{"formula": "GaGeF5", "sg": "#71", "xc": "HSE06", "theoretical minimum direct energy gap [eV]": 5.74, "theoretical band gap with SOC [eV]": 4.63}